{"compound": "rhombohedral In₃S₆Sc", "space_group": "R3", "method": "BSE on r2SCAN", "S K-edge linear dichroism [Mb]": 0.08, "energy of the first S K-edge peak below the conduction band minimum (BSE) [eV]": -0.1}
{"compound": "t-triiron boride (321)", "space_group": "I4̄", "method": "r²SCAN", "surface formation energy [J/m^2]": 2.60}
{"compound": "ScInS3", "space_group": "Cmc21", "method": "HSE06", "volume [Å^3/atom]": 25.2}
{"compound": "rhombohedral C₄Ti₃W", "space_group": "R3̄m", "method": "the Boltzmann equation for a metal (r2SCAN, scaled by Ziman's formula, with PBEsol's spin-orbit correction)", "ρ_ph(77 K) from Ziman's formula (r2SCAN, with any SOC correction) [μΩ-cm]": 5.13}
{"compound": "tetragonal Cu₇Pd₆", "space_group": "I4/mmm", "method": "r²SCAN", "E_f [eV/atom]": -0.12}
{"compound": "orthorhombic C₄GaNb₆", "space_group": "Cmcm", "method": "r²SCAN", "volume [Å^3/atom]": 13.0}
{"compound": "tetragonal Ag₂MgSiTe₄", "space_group": "I4̄2m", "method": "an optimally tuned hybrid (PBE-based, with a spin-orbit correction)", "theoretical energy difference ΔE_g between the smallest direct and fundamental band gaps using the optimally tuned (OT) hybrid [eV]": 0.00}
{"compound": "trigonal KSe₃Sn₂", "space_group": "P3̄m1", "method": "r2SCAN+rVV10", "E_f [eV/atom]": -0.71}
{"compound": "tetragonal Ba₂S", "space_group": "P4/nmm", "method": "r2SCAN, from the Fermi surface", "mean free-carrier plasma frequency ω_pl [eV]": 2.07}
{"compound": "kesterite Ag₂GeS₄Zn", "space_group": "I4̄", "system": "temperature: 300", "method": "PBEsol", "maximum directional κ_lat at T = 300 K from the phonon BTE with PBEsol force constants [W/mK]": 1.06, "average lattice thermal conductivity of the isotopically pure crystal at 300 K (BTE, PBEsol) [W/mK]": 1.01, "four-phonon scattering fraction for heat-carrying phonons at 300 K (BTE, PBEsol) [%]": 31.6, "phonon mean free path at 50% cumulative lattice thermal conductivity at 300 K (BTE, PBEsol) [nm]": 13.0, "κ_lat (a axis, 300 K, PBEsol BTE) [W/mK]": 1.06, "lattice thermal conductivity along the b axis at 300 K from the Boltzmann transport equation with PBEsol [W/mK]": 1.06}
{"compound": "rhombohedral AlPSZn", "space_group": "R3m", "method": "the Wannier-Mott model (on r2SCAN's masses and permittivity)", "remark": "by the Wannier-Mott model", "theoretical electron–hole binding energy counted in the optical gap E_opt [eV]": 0.05}
{"compound": "rhombohedral Sn₃SrTe₄", "space_group": "R3̄m", "method": "r2SCAN+rVV10 with independent particles and HSE06's gap, where absorption reaches 1 per μm", "photon energy at α = 1 × 10⁴ cm⁻¹ [eV]": 1.02}